Y₃In₁₁ (space group Immm) by r2SCAN → nearest neighbours (In–In) 2.87 Å, nearest neighbours (Y–In) 3.28 Å
TiAg₂ (space group P4/nmm) by r2SCAN → nearest neighbours (Ti–Ti) 2.79 Å, nearest neighbours (Ag–Ag) 2.87 Å